Simulation summary

[BLYP] Mg₃Zn₂Se₂Te₃ (#160), +3% biaxial strain in the (10-10) plane, other dimensions held: energy difference ΔE with respect to the unstrained lattice = 14.09 meV atom⁻¹, mean in-plane stress (negative in compression) = 2.197 GPa
[PBEsol] KCaBr₃ (#63), -2.25% biaxial strain in the (001) plane: energy difference ΔE with respect to the unstrained lattice = 3.754 meV atom⁻¹, mean in-plane stress (negative in compression) = -0.891 GPa